## TiTaW2 (Imm2), (010) surface, 9.0 Å film
r2SCAN meta-GGA results
surface energy: 2.79 J/m2